Formula & Space group & Case & Theory & Remark & Ionization energy [eV] \\
\hline
In₃GaSe₃S & Pm, monoclinic & 2D sheet, 2 layers & r2SCAN & doubtful & 5.75 \\